- C4Ti2WZr (C2/m): r²SCAN unit cell dimension a 10.35 angstrom, b-axis lattice constant 3.132 angstrom, cell length c 5.436 angstrom, D_calc 8.025 g/cm3, average nearest-neighbor distance 2.175 angstrom, conventional unit-cell parameter β 100.3 °
- wurtzite GaP (P63mc), Fe substituting for Ga, 1 in 18: r²SCAN unit cell dimension a 3.841 angstrom, cell length c 6.330 angstrom, average distance from the impurity site to the 4 nearest atoms 2.338 angstrom, volume change per atom -0.111 %
- C6Mo3Si2Ti (P3m1), substitutional vanadium on the Ti site, substituted fraction x = 1/4: r²SCAN unit cell dimension a 3.149 angstrom, cell length c 16.64 angstrom, average distance from the impurity site to the 4 nearest atoms 1.931 angstrom, volume change per atom -0.694 %
- Bi3LuO6 (R-3): GGA-PBEsol unit cell dimension a 10.12 angstrom, cell length c 11.07 angstrom
- Sc3Se (P1): r²SCAN unit cell dimension a 5.439 angstrom, b-axis lattice constant 8.353 angstrom, cell length c 8.353 angstrom
- AlIn3NP3 (Cm): r²SCAN unit cell dimension a 6.819 angstrom, b-axis lattice constant 3.939 angstrom, cell length c 13.13 angstrom, D_calc 4.573 g/cm3, average nearest-neighbor distance 2.344 angstrom, mean nearest-neighbor distance d_NN(In) 2.333 angstrom
- Li2PdI6 (P-31m): HSE06+D3 unit cell dimension a 7.041 angstrom, cell length c 7.033 angstrom, D_calc 4.849 g/cm3, average nearest-neighbor distance 2.729 angstrom, average spacing between adjacent layers 7.033 angstrom
- Cu7Ir (Fm-3m), Ni(Cu) center (next to 10 Cu and 2 Ir), substituted fraction x = 1/28: r²SCAN unit cell dimension a 7.241 angstrom, average distance from the impurity site to the 12 nearest atoms 2.549 angstrom, volume change per atom -0.309 %
- Ag3Al2Co2 (P-1): r²SCAN unit cell dimension a 2.845 angstrom, b-axis lattice constant 4.695 angstrom, cell length c 7.842 angstrom, D_calc 8.241 g/cm3, average nearest-neighbor distance 2.515 angstrom, mean separation ⟨d⟩ between silver and its 12 closest neighbors 2.820 angstrom
- ordered PbSe0.4Te0.6 (I4/mmm): HSE06 unit cell dimension a 4.524 angstrom, cell length c 31.85 angstrom, D_calc 8.031 g/cm3, average nearest-neighbor distance 3.115 angstrom, shortest nearest-neighbor distance 3.035 angstrom
- ilmenite cadmium metastannate, Lu(Sn) center, substituted fraction x = 1/8: GGA-PBEsol unit cell dimension a 5.509 angstrom, cell length c 14.89 angstrom, average distance from the impurity site to the 6 nearest atoms 2.199 angstrom, volume change per atom 0.581 %
- CCrNW (P3m1), O(N) center, substituted fraction x = 1/9: r²SCAN (remark: doubtful: the cells may be in different spin or electronic states, so their differences needn't come from the stated change) unit cell dimension a 2.849 angstrom, cell length c 5.463 angstrom, average distance from the impurity site to the 6 nearest atoms 2.245 angstrom, volume change per atom 3.495 %
- GeCu2O4 (C2/c), S substituting for O, 1 in 16: r²SCAN unit cell dimension a 7.942 angstrom, b-axis lattice constant 7.935 angstrom, cell length c 6.414 angstrom, average distance from the impurity site to the 3 nearest atoms 2.181 angstrom, volume change per atom 6.178 %
- ZrTa3C4 (C2/m), W substituting for Ta (site 1 of 2), 16.7% W: r²SCAN unit cell dimension a 10.57 angstrom, b-axis lattice constant 3.185 angstrom, cell length c 5.524 angstrom, average distance from the impurity site to the 6 nearest atoms 2.242 angstrom, volume change per atom -0.919 %
- AsCo5Cr (P4/mmm): r²SCAN (remark: doubtful) unit cell dimension a 3.635 angstrom, cell length c 6.189 angstrom
- Al4As3Ga2P3 (P3m1), Mg(Al) center (site 4 of 4), substituted fraction x = 1/16: r²SCAN unit cell dimension a 3.933 angstrom, cell length c 19.51 angstrom, average distance from the impurity site to the 4 nearest atoms 2.490 angstrom, volume change per atom 0.694 %
- GeMgO6Sc2 (R3), Sb(Ge) center, 25% Sb doping: HSE06 unit cell dimension a 5.219 angstrom, cell length c 13.86 angstrom, average distance from the impurity site to the 6 nearest atoms 2.104 angstrom, volume change per atom 3.068 %
- In2Ir3Zr2 (R-3m), Pt(Ir) center (11-fold site), 8.33% Pt doping: r²SCAN unit cell dimension a 4.609 angstrom, cell length c 21.88 angstrom, average distance from the impurity site to the 11 nearest atoms 2.916 angstrom, volume change per atom 0.423 %
- B2LaO6Sc (R-3), Sr(La) center, substituted fraction x = 1/4: r²SCAN unit cell dimension a 4.987 angstrom, cell length c 16.57 angstrom, average distance from the impurity site to the 6 nearest atoms 2.534 angstrom, volume change per atom 0.665 %
- wolframite-type GaTaO4 (P2/c), Rh substituting for Ta, 1 in 4: GGA-PBEsol unit cell dimension a 4.555 angstrom, b-axis lattice constant 5.564 angstrom, cell length c 4.974 angstrom, average distance from the impurity site to the 6 nearest atoms 1.966 angstrom, volume change per atom -0.964 %
- stannite Cu2ZnSiTe4 (I-42m), Sn substituting for Te, 1 in 16: r²SCAN unit cell dimension a 5.963 angstrom, cell length c 11.97 angstrom, average distance from the impurity site to the 4 nearest atoms 2.597 angstrom, volume change per atom 0.024 %
- Ag5Cu4 (P31m), Cd substituting for Ag (next to 8 Ag and 4 Cu), 6.67% Cd: r²SCAN unit cell dimension a 4.843 angstrom, cell length c 6.634 angstrom, average distance from the impurity site to the 12 nearest atoms 2.813 angstrom, volume change per atom 0.604 %
- SnSiGe2 (P-4m2): r²SCAN unit cell dimension a 4.117 angstrom, cell length c 11.72 angstrom
- Al2GaP2Sb (Cm): HSE06 unit cell dimension a 13.34 angstrom, b-axis lattice constant 4.023 angstrom, cell length c 5.695 angstrom, D_calc 3.690 g/cm3, average nearest-neighbor distance 2.414 angstrom, conventional unit-cell parameter β 115.2 °
- LaMg2Pt (Cmcm), In(Mg) center, substituted fraction x = 1/12: r²SCAN unit cell dimension a 4.334 angstrom, b-axis lattice constant 10.43 angstrom, cell length c 8.305 angstrom, average distance from the impurity site to the 12 nearest atoms 3.220 angstrom, volume change per atom 0.026 %
- AsB3N2 (I-4m2): r²SCAN unit cell dimension a 2.846 angstrom, cell length c 12.15 angstrom, D_calc 4.571 g/cm3, average nearest-neighbor distance 1.707 angstrom, shortest nearest-neighbor distance 1.657 angstrom
- Hf2ZrTaFe8 (P3m1), Y substituting for Hf (next to 12 Fe, 3 Hf and 1 Ta), 16.7% Y: r²SCAN unit cell dimension a 4.982 angstrom, cell length c 8.120 angstrom, average distance from the impurity site to the 16 nearest atoms 2.987 angstrom, volume change per atom 1.073 %
- CSi4Sn (P3m1), B(C) center, substituted fraction x = 1/4: r²SCAN unit cell dimension a 3.747 angstrom, cell length c 9.331 angstrom, mean separation between the doped site and its nearest neighbour (NN) 1.970 angstrom, volume change per atom 0.891 %
- In2Ga4PAs5 (Cm): r²SCAN unit cell dimension a 13.53 angstrom, b-axis lattice constant 4.083 angstrom, cell length c 11.60 angstrom
- ordered ScTe0.5Se0.5 (P63/mmc), S(Te) center, substituted fraction x = 1/8: r²SCAN unit cell dimension a 3.936 angstrom, cell length c 13.22 angstrom, average distance from the impurity site to the 6 nearest atoms 2.749 angstrom, volume change per atom -1.774 %
- SeSiY2 (P4/mmm): r²SCAN unit cell dimension a 4.113 angstrom, cell length c 5.792 angstrom
- B20 AlPt (P213), Mg(Al) center, 6.25% Mg doping: r²SCAN unit cell dimension a 4.888 angstrom, average distance from the impurity site to the 7 nearest atoms 2.674 angstrom, volume change per atom 0.598 %